Task: estimate the PBEsol result for the step along [1-12] on the (110) surface of Cu (Fm-3m) (unreconstructed, one layer high, from the vicinal (7 5 -1) surface with terraces 6.2 Å wide, for the Cu atom with 10 neighbours within 3.03 Å).
Answer: z − z_bulk (z along the outward normal of the vicinal surface) 0.03 angstrom, mean bond strain with respect to the bulk crystal -0.5 % and centre of gravity of the occupied d states referenced to the Fermi energy -2.71 eV